Simulation summary

PtIrRaO6 (space group P-31m) by r2SCAN meta-GGA => calculated band gap 0.00 eV
TiSnSSe3 (space group Pm) by rVV10 => bulk modulus 29 GPa
Pt2La3N3P2 (space group I4/mmm) by MS-PBEl => density of states within about 0.2 eV of the Fermi level 0.309 states/eV per atom
C4H20Cl6Ir2O6 (space group P-1), uniaxially strained by +3% along [100] by rVV10 => volume 11.3 Å³/atom
Sc5Ag4Zn (space group P4/mmm), -1.5% uniaxial strain along [110] by DFT (PBEsol) => volume 19.0 Å³/atom
VS2 (space group Pa-3) by rev-vdW-DF2 => transverse speed of sound in a polycrystal 4.087 km/s, elastic Debye temperature 528.8 K
CoCu3C6N6 (space group P-31m) by MS1 => electron effective mass 2.16 m_e
ordered Hf0.5Ti1.5Si (space group Fmm2) by PET-OMat-S (machine-learned potential) => lowest optical phonon at the zone centre (negative if imaginary) 134.6 cm⁻¹